First-principles data

We ran r²SCAN+rVV10 on monoclinic SCl<sub>7</sub>I in Cm and found that its formation energy from the elements is -0.32 eV/atom.